Computed values

When Na2Tl2Se5S (Cm) is calculated with HSE06 (remark: doubtful: it includes the strain energy of another functional's geometry), the alloy formation enthalpy from the Cm parent compounds NaTlS3 and NaTlSe3 is 2.248 meV atom⁻¹.